{"formula": "La7Ga16TaO36", "sg": "P1", "xc": "r²SCAN", "volume magnetization μ_0M [T]": 0.00}